Calculated properties

formula, symmetry, method, result
Ba5Au2 intermetallic, C2/c, r²SCAN, saturation magnetization 0.019 T; spin polarization at the Fermi level 5 %
SrZn2MnF8 (strontium zinc manganese fluoride), I-4, r²SCAN+U, saturation magnetization 0.38 T
TiNiIrPt intermetallic, Pmmm, r²SCAN, saturation magnetization 0.15 T; spin polarization at the Fermi level -45 %
C10H14MnN4O8, P-1, r²SCAN+rVV10, saturation magnetization 0.17 T
Rb2GdF5 (rubidium gadolinium fluoride), Pnma, r²SCAN, saturation magnetization 0.56 T
La3Rh6Sb2, Im-3m, r²SCAN, saturation magnetization 0.025 T; spin polarization at the Fermi level -1 %
Mn2Rh4GaGe (manganese rhodium gallium germanide), R-3m, r²SCAN, saturation magnetization 0.98 T; spin polarization at the Fermi level 48 %
YCr3Fe9 intermetallic, Imm2, r²SCAN, saturation magnetization 1.24 T; spin polarization at the Fermi level 6 %
La2CoNi3Si4 (lanthanum cobalt nickel silicide), P-4m2, r²SCAN, saturation magnetization 0.12 T; spin polarization at the Fermi level 1 %
NiCuAu4 intermetallic, C2/m, r²SCAN, saturation magnetization 0.073 T; spin polarization at the Fermi level -23 %
CuPt3O6 (copper platinum oxide), Cmmm, r²SCAN, saturation magnetization 0.091 T; spin polarization at the Fermi level -45 %
Na2CaPuF8 (sodium calcium plutonium fluoride), I-4m2, r²SCAN+U, saturation magnetization 0.29 T
Ba2Sr6Cu3Co5O24, P2, r²SCAN+U, saturation magnetization 0.39 T; spin polarization at the Fermi level -43 %
Au2VBr6 (gold vanadium bromide), C2/c, r²SCAN+U+rVV10, saturation magnetization 0.048 T; spin polarization at the Fermi level 59 %
Sc3BBi, Cmmm, r²SCAN, saturation magnetization 0.065 T; spin polarization at the Fermi level -11 %
Ba2Sr3Sn4 intermetallic, P21/c, r²SCAN, saturation magnetization 0.028 T; spin polarization at the Fermi level -37 %